compound; system; theory; remark; stable charge with the Fermi level at the VBM of 4H-SiC [e]; stable charge with the Fermi level at the CBM of 4H-SiC [e]
P substituting for the Si atom at a dangling-bond site (three C back bonds) near the interface between SiO2 and the polar faces of 4H-SiC; 0.8 Å into the 4H-SiC from interface 1, the Si face, (0001), of 4H-SiC against SiO2; TASK; "one site in one model; shallow levels aren't counted"; 1; 0.00